DFT results

Q: What does scalar-relativistic ωB97M-V give for an isolated pair of neutral O and Mg atoms (lowest electronic state found, relative to the separate atoms) (remark: not checked against measurements)?
A: The V(r = 0.07 Å) is 12397.6 eV, the V(r = 0.1 Å) is 7350.5 eV, the V(r = 0.125 Å) is 5158.4 eV, the V(r = 0.15 Å) is 3807.1 eV, the V(r = 0.2 Å) is 2303.4 eV and the V(r = 0.25 Å) is 1508.7 eV.

Q: What does scalar-relativistic CCSD(T) give for an isolated neutral Be–Cr atom pair (lowest-energy electronic solution found, vs. two non-interacting atoms) (remark: not checked against measurements)?
A: The V(r = 0.3 Å) is 896.6 eV, the V(r = 0.35 Å) is 613.1 eV, the V(r = 0.4 Å) is 436.2 eV, the V(r = 0.45 Å) is 321.3 eV, the V(r = 0.5 Å) is 243.1 eV and the V(r = 0.6 Å) is 144.0 eV.

Q: What does scalar-relativistic MP2 give for an isolated pair of neutral Ar and Ba atoms (lowest electronic state found, relative to the separate atoms) (remark: not checked against measurements)?
A: The V(r = 1.5 Å) is 34.78 eV, the V(r = 1.6 Å) is 25.11 eV, the V(r = 1.8 Å) is 13.21 eV, the V(r = 2 Å) is 6.897 eV, the V(r = 2.2 Å) is 3.549 eV and the V(r = 2.4 Å) is 1.819 eV.

Q: What does scalar-relativistic r²SCAN give for an isolated neutral Sc–Pb atom pair (lowest-energy electronic solution found, vs. two non-interacting atoms) (remark: not checked against measurements)?
A: The V(r = 0.3 Å) is 9727.0 eV, the V(r = 0.35 Å) is 6532.5 eV, the V(r = 0.4 Å) is 4494.0 eV, the V(r = 0.45 Å) is 3182.1 eV, the V(r = 0.5 Å) is 2322.1 eV and the V(r = 0.6 Å) is 1311.3 eV.